Calculated properties

Crystal  Case  Theory  Remark  Result
amino-functionalized (001) facet of monoclinic-phase HfO2, carrying 3.8 NH2 bridges and 3.8 OH bridges per nm²  C atom (in C3H9Si; bonded to 3 H and Si; one of 3 alike) of the adsorbed product of the step N-H* + SiMe3(NMe2) → N-SiMe3* + HNMe2, θ = 0.95 nm⁻²  PBEsol ΔSCF on r2SCAN+rVV10 geometries  not checked against measurements; the surface is metastable, as it has a lower form; the product may have lower forms  C 1s core-level shift (CLS) from the C site with 3 H and one Si as nearest neighbors in an isolated DMATMS molecule -1.26 eV
a-Si3N4 slab terminated by NH2 (4.3 nm⁻²) and NH (4.3 nm⁻²)  butanoic acid adsorbed, simulation cell cross-section 1.16 nm²  optB88-vdW//r2SCAN+rVV10  not checked against measurements; one patch of a glass that a learned potential made; the slab has a lower form  molecular ΔE_ads (negative for binding) -1.18 eV